Simulation summary

Calculations on AlPtMo₆ in Pm3̄, #200 (+3% uniaxial strain along [110]) with PBE yield a DOS within ~0.2 eV of E_F of 0.559 states/eV per atom.
With PBEsol, we obtain for CuO in P4₂/mmc, #131 (on the lattice of AgO) an elastic constant C44 of -19.00 GPa.
With Stillinger-Weber (force field), we obtain for a free-standing 2D crystal of ordered W₀.₅Mo₀.₅Te₂ (+2.4% biaxial strain in its plane) a softest optical mode frequency at q = 0 (negative if unstable) of 87.12 cm⁻¹.
With LAK, we obtain for a free-standing 2D crystal of InTe a computed electronic band gap of 1.6 eV.
With PET-OMat-S (machine-learned potential), we obtain for Sn₂CuAgNi₄ in R3̄m, #166 (+1.6% uniaxial strain along [1-100]) a V/N of 14 Å³ per atom.
With PBEsol, we obtain for ordered HgS₀.₅Se₀.₂₅Te₀.₂₅ in P1, #1 (Cm order with 54% unlike pairs) a V/N of 28 Å³ per atom.
Calculations on AlScCdTe₄ in I4̄, #82 with LAK yield a hole conductivity effective mass (directional harmonic mean) of 1.118 m0.
Calculations on Ba₈As₄OH₂ in I4/mmm, #139 with PBEsol (remark: doubtful) yield a lattice parameter a of 5.011 Å and an average first-shell bond length around the As site of 3.582 Å.
With LDA, we obtain for a free-standing 2D crystal of ordered W₀.₅Mo₀.₅S₂ an avg. NN distance r_NN of 2.385 Å, a geometric thickness (center to center of the outermost atoms) of 3.119 Å, a lattice parameter a of 3.127 Å, a unit-cell edge length b of 5.417 Å and a mean S-site bond distance (CN = 3) of 2.386 Å.
Calculations on Ni₂MnAg₆O₆ in C2/c, #15 with PBE+U yield a maximum spin magnetic moment on a single atom of 4.560 μ_B.
Calculations on Al7Ge2Si7 in P3m1 with PBEsol yield a V/N of 22 Å³ per atom.
Calculations on Sc4InN5 in R-3m (+0.75% biaxial strain in the (10-10) plane) with PBE (remark: doubtful: the result may have an error that comes from the set-up or the analysis) yield a conduction-band effective mass of 0.38 m0.
Calculations on AsNbO₄ in Pna2₁, #33 (+0.8% uniaxial strain along [001]) with PBE yield a computed electronic band gap of 2.8 eV.
With SevenNet-0 (machine-learned potential), we obtain for CoYO₃ in R3c, #161 an elastic constant C44 of 14.80 GPa, a ν_H of 0.306, a polycrystalline longitudinal elastic wave velocity v_l of 3.240 km s⁻¹, an aggregate shear-wave velocity V_S of 1.712 km s⁻¹ and a Debye temperature from elastic wave velocities of 254.0 K.
Calculations on ScB₅P₆ in P6̄2m, #189 with PBE+D3(BJ) yield a crystal density of 2.550 g/cm³, an avg. NN distance r_NN of 1.926 Å, a lattice parameter a of 5.890 Å, a lattice constant c of 6.175 Å and a mean Sc-site bond distance (CN = 3) of 2.358 Å.
Calculations on ordered Ge₀.₃₇₅Si₀.₆₂₅ in Cm, #8 with GFN1-xTB (tight binding) (remark: doubtful) yield a conduction-band effective mass of 0.29 m0.
Calculations on SnZrSr₂O₆ in P4/mmm, #123 with PBEsol yield a conduction-band effective mass of 0.32 m0.
With r2SCAN+rVV10, we obtain for YLiPCl in R3m, #160 (+2.25% biaxial strain in the (0001) plane, other dimensions held) (remark: doubtful: a control may not isolate what it is meant to, or may not be quite as described) a conduction-band effective mass of 0.90 m0.
With PBEsol, we obtain for Zn₃Ta in Pm3̄m, #221 a crystal density of 10.81 g/cm³, an avg. NN distance r_NN of 2.736 Å, a lattice parameter a of 3.870 Å and a mean Ta-site bond distance (CN = 12) of 2.736 Å.
With vdW-DF, we obtain for BaPbZr2O6 in Pmm2 (-1.5% uniaxial strain along [001]) (remark: doubtful) a conduction-band effective mass of 0.69 m0.
Calculations on Zr₂SbAs₃S₁₂ in Pm, #6 with r2SCAN yield a crystal density of 2.887 g/cm³, an avg. NN distance r_NN of 2.236 Å, a lattice parameter a of 7.182 Å, a unit-cell edge length b of 9.752 Å, a lattice constant c of 7.513 Å and a lattice parameter β (conventional cell) of 92.85 °.
Calculations on Ga3AlO6 in Cm (-3% biaxial strain in the (001) plane) with PET-OMat-S (machine-learned potential) yield a strain energy E_s of 18.95 meV/atom and a direction-averaged in-plane stress σ_ip (positive for tension) of -9.381 GPa.
With PBE+D3(BJ), we obtain for Cd₂PI in R3m, #160 (-1.5% biaxial strain in the (0001) plane, other dimensions held) (remark: doubtful: the gap is so narrow that the bands may be crossed or inverted) a computed electronic band gap of 0.1 eV.
With MEAM (force field), we obtain for PdCo in P3m1, #156 (+2% biaxial strain in the (11-20) plane, other dimensions held) a strain energy E_s of 15.42 meV/atom and a direction-averaged in-plane stress σ_ip (positive for tension) of 8.903 GPa.